DFT results

Calculations on CdMgS₂ in No. 31 (temperature: 300) with Boltzmann equation in PET-MAD, on a structure that the potential relaxed and DFT didn't yield a mean lattice thermal conductivity at 300 K by the Boltzmann equation in a learned potential of 6.81 W/(m K), a lattice thermal conductivity in its best direction at 300 K by the Boltzmann equation in a learned potential of 8.87 W/(m K), a lattice thermal conductivity in its worst direction at 300 K by the Boltzmann equation in a learned potential of 3.43 W/(m K), a ratio of the best direction's lattice thermal conductivity to the worst's at 300 K by the Boltzmann equation in a learned potential of 2.59, a mean lattice thermal conductivity with one isotope of each element at 300 K by the Boltzmann equation in a learned potential of 7.09 W/(m K) and a mean width of the phonons, as a share of their frequency, at 300 K by the Boltzmann equation in a learned potential of 0.97 %.